Formula & Case & Functional & Remark & C_Q(¹⁷O) [MHz] & Electric field gradient asymmetry parameter \\
\hline
amorphous oxide with a metal composition of In:Ga:Zn = 3:1:1 & O atom (bonded to 2 In, 1 Ga and 1 Zn; 3.06 Å from the defect) at interstitial H (charge -1; as a hydroxyl; nearest metals Zn at 2.3 Å, In at 2.5 Å, Zn at 2.5 Å, In at 2.7 Å and In at 3.0 Å) & r²SCAN & such values missed their lab check; a learned potential made the glass; metals trap two of the electrons, and in HSE06 such forms are almost never as stable as charge +1 & 2.67 & 0.62 \\